Computed values

compound; symmetry; system; functional; result; experiment
ordered Sn0.25Ge0.25Si0.5O2; #35; -; rigid-ion Morse (force field); lowest optical phonon at the zone centre (negative if imaginary) -47.65 cm⁻¹; -
In5ScN6; Pmm2; on the lattice of In5AlN6; MACE-MPA-0 (machine-learned potential); lowest optical phonon at the zone centre (negative if imaginary) 54.35 cm⁻¹; -
ordered Ge0.625Si0.375; #156; -3.6% axial strain along [0001] at fixed cross-section; DFT (PBEsol); lowest optical phonon at the zone centre (negative if imaginary) 46.01 cm⁻¹; -
anatase-type SnO2; I41/amd; -4.5% biaxial strain in the (100) plane; DFT (PBEsol); "lowest optical phonon at the zone centre (negative if imaginary) 116.1 cm⁻¹; mean electronic relative permittivity 3.941; long-wavelength refractive index (mean over directions) 1.985"; unstrained SnO2 (rutile, P42/mnm): electronic permittivity 3.92 (low temperature), refractive index 2.006
LuSc2N3; Immm; +0.8% uniaxial strain along [001]; MACE-MPA-0 (machine-learned potential); lowest optical phonon at the zone centre (negative if imaginary) 168.9 cm⁻¹; -
hexagonal InGaO3; -; +1.5% axial strain along [0001] at fixed cross-section; DFT (PBEsol); "lowest optical phonon at the zone centre (negative if imaginary) 80.82 cm⁻¹; mean electronic relative permittivity 4.625; long-wavelength refractive index (mean over directions) 2.151"; -
wurtzite boron phosphide; #186; +3% strain applied along the [11-20] axis; DFT-LDA; lowest optical phonon at the zone centre (negative if imaginary) 210.3 cm⁻¹; -
RuIr3GeSi3; #146; -; MACE-MPA-0 (machine-learned potential); lowest optical phonon at the zone centre (negative if imaginary) 77.17 cm⁻¹; -
ordered Cd0.5Hg0.5S0.5Te0.5; #160; external pressure of 1.5 GPa; DFT (PBEsol); lowest optical phonon at the zone centre (negative if imaginary) 20.46 cm⁻¹; -
MnCo2B; #62; -; MACE-MPA-0 (machine-learned potential); lowest optical phonon at the zone centre (negative if imaginary) 111.8 cm⁻¹; -
ThPt2Si2; #139; (100) biaxial strain, ε∥ = -3.6%, ε⊥ = 0; PET-MAD-S 1.6 (machine-learned potential); lowest optical phonon at the zone centre (negative if imaginary) 71.41 cm⁻¹; -
calcium sulfate; #216; -; MACE-MPA-0 (machine-learned potential); lowest optical phonon at the zone centre (negative if imaginary) -53.43 cm⁻¹; -
Al3GaP4; Cm; +3.6% uniaxial strain along [010]; DFT (PBEsol); "lowest optical phonon at the zone centre (negative if imaginary) 89.07 cm⁻¹; mean electronic relative permittivity 9.044; long-wavelength refractive index (mean over directions) 3.007"; -
tungsten disulfide; -; 2D slab, in-plane strain: -1%, biaxial; GFN1-xTB (tight binding); lowest optical phonon at the zone centre (negative if imaginary) 311.6 cm⁻¹; -
AgZrS2; #160; -; DFT-LDA; lowest optical phonon at the zone centre (negative if imaginary) 69.91 cm⁻¹; -
IrCo3; Pm-3m; -; DFT (PBE); lowest optical phonon at the zone centre (negative if imaginary) 133.4 cm⁻¹; -